Simulation summary

monoclinic Cd2InSn (space group P2_1/m) by GGA-PBEsol => density 7.924 g/cm³, mean distance to the nearest neighbour 2.961 Å, lattice constant a 6.028 Å, lattice constant b 5.380 Å, lattice constant c 6.063 Å, β of the conventional cell 102.3 °
trigonal GeBi2Sb2S7 (space group P-3m1) by LDA (remark: without LO-TO splitting) => highest zone-center phonon 281 cm⁻¹